monoclinic hafnia, V_O–Sn_Hf center, on the O site with 3 Hf neighbours at a mean 2.08 Å, net spin 0 μB at charge 0 and 1 μB at charge -1; HISS (remark: such values missed their lab check); vertical optical transition energy for electron ionization at q = -1 2.28 eV